Compound, System, Method, Remark, Result
a-Y₂Si₂O₇, "reaction Si-O + NH3 → Si-NH2 + H-O of one molecule with one Si-O bond, at one 1.64 Å bond picked as typical, with the attacked Si bonded to 4 O, and the leaving O to 1 Si and 2 Y at angles of 121° and 128° to the bond", r2SCAN+rVV10, "barely checked against measurements; a learned potential made the glass; other bonds change too; probably about 0.2 eV too low, to judge by coupled cluster on molecules; the search is unsure in glasses with a metal; the highest of 4 saddles; the H passes by way of another atom; a higher saddle may lie on the way", transition-state energy relative to the gas-phase molecule and pristine glass 2.42 eV
"one F atom on free-standing monolayer 1H-WSe2 with two Se vacancies, one in each face and as close as they can be", where it lands, HSE06-D3(BJ) on r2SCAN+rVV10 geometries, -, total spin magnetic moment 1 μB; computed E_g at Γ (79-atom periodic sheet) 0.96 eV
unmodified tantalum (110), "ordered monolayer of the amine C18H39N (R-NH2 → RNH2*, R = octadecyl)", rev-vdW-DF2, "not checked against measurements; a small difference, which magnifies errors", "incremental reaction energy per added molecule (3.72 → 4.35 nm⁻², negative if exothermic) -1.3 eV; incremental reaction energy per added molecule (4.35 → 5.21 nm⁻², negative if exothermic) -2.5 eV"
OH* on hfac-precovered Ir(211) (1.6 hfac/nm²), "1.82 nm² cell, hfac: hexafluoroacetylacetonate", r2SCAN+rVV10//rev-vdW-DF2, the same calculation in rev-vdW-DF2 missed its lab check on clean surfaces; the clean surface's cell may differ in width, adsorption energy relative to that on the clean surface (positive = destabilized) 0.05 eV